formula, symmetry, system, theory, remark, result
Al substituting for Co at the coincidence interface of Si-terminated CoSi2(111) with bcc Ta(110), -, "1 solute per 1.22 nm², 5:8 surface unit cell match, twist angle 24.7°, Ta strain 0.5% and -1.5%", RPBE, "not checked against measurements; an idealized interface, with no sites tried inside the Ta", segregation energy from a substitutional site in bulk CoSi2 (negative if bound) (most stable site) -0.77 eV
monoclinic HfO2, P21/c, "Si on Hf's site next to Ti on Hf's site, charge -1, spin 1/2, about C1 symmetry, nucleus: Ti with 7 O at 2.01 to 2.33 Å and 1 Si at 2.83 Å, part of the defect and with the most spin", PBEsol on HSE06 geometries, "transition-metal guests' couplings missed their lab check; the orbital term is left out, and may be large", axial ⁴⁷Ti hyperfine coupling b (A∥ = a + 2b) 13.9 MHz
H-terminated Si(100)-(2×1) (one H per dimer atom), -, "band of the Si-H stretch of SiH bonded to three Si (5 modes per cell) at the reacting site before the step Si-H* + Hf(MeCp)2Me(OMe) → Si-Hf(MeCp)2(OMe)* + CH4, cell area 1.2 nm²", GGA-PBEsol, not checked against measurements, "infrared intensity (per cell, field normal to the surface) 68 km/mol"
SiC, "P63mc, no. 186", "P_C at the C core of the basal-plane 90° Shockley partial dislocation, 4H polytype, Burgers vector 1/3⟨1-100⟩, line along ⟨11-20⟩, glide plane (0001), core structure: glide set, with the double-period reconstruction, one defect per 12.3 Å of line", HSE06 on r2SCAN geometries, not checked against measurements, "most stable charge state (at the core, Fermi level at mid-gap) 1 e; most stable charge state (in the bulk, Fermi level at mid-gap) 1 e; transition level above the bulk valence band (+1/-1, at the core) 2.66 eV"
CpIr(COD)* -> CpIr(cyclo[CCH2CH2CHCHCH2CH2CH])* + H* on iridium(111), -, "cod: 1,5-cyclooctadiene", harmonic transition-state theory on r2SCAN+rVV10//rev-vdW-DF2, "the same calculation in rev-vdW-DF2 missed its lab check on barriers; an adsorbate's ring lies on the surface, and has nearly left its metal", "log10 of the backward rate constant in s⁻¹ (300 °C, per site at unit coverages) -14.0"
interstitial N near the interface of amorphous Al2O3 on amorphous InGa3Zn2O8, -, "0.7 Å into the amorphous InGa3Zn2O8 from interface 2, bonded to 1 In + 2 O at charge +3, bonded to 1 Ga + 1 O + 2 Zn at charge -1", HSE, one site in one model; this method missed its lab check, isotropic N-14 hyperfine coupling of the atom with the most spin (charge state 0) 36.6 MHz
third TS of H3PO4-promoted hydrolytic Si–N bond scission in aqueous SiF3-NHSi(OH)3 (a molecular model of silicon nitride), -, "3 further explicit waters, etchant at 1 mol/L, associative path; at this point: Si-O forms", B3LYP-D4/C-PCM, -, Si-N distance (bond to the leaving group) 1.921 Å; magnitude of the imaginary frequency 77 cm-1; Si-O distance (forming bond) 3.035 Å; angle between the forming bond and the bond to the leaving group 69 degrees
cubic diamond (C), -, "Ge_C–C_i, -1 charge state, S = 1/2, symmetry close to Cs", HSE, -, net spin on all the C atoms 1.00 electrons; net spin on all the Ge atoms 0.00 electrons